First-principles data

* Mg8Zn9Al3 (space group #204): DFT (r2SCAN) volume 17 Å³/atom
* NaLi3Mo6Se8 (space group #148): DFT (r2SCAN) volume 19 Å³/atom
* Sr6Rh (space group #62): r2SCAN+D3 (remark: the magnetic order is undecided) largest atomic moment 0.05 μB, magnetisation 0.02 T, size of the spin polarisation at Fermi level 1 %
* Tl11CuPa4F32(010) surface (space group #8): DFT (r2SCAN) surface energy 0.3 J/m2
* AlTi4Ge2AsO16(100) surface (space group #65): r2SCAN+rVV10 semilocal electron affinity 6.02 eV, semilocal ionisation energy 7.73 eV
* NiPt6Al2(010) surface (space group #69): DFT (r2SCAN) work function 5.3 eV
* NH4Cd2ClF4 (space group #59): DFT (r2SCAN) shear modulus 12 GPa, Young's modulus 34 GPa
* half-Heusler TiPtSn (space group F-43m): r2SCAN+rVV10 formation energy -0.9 eV/atom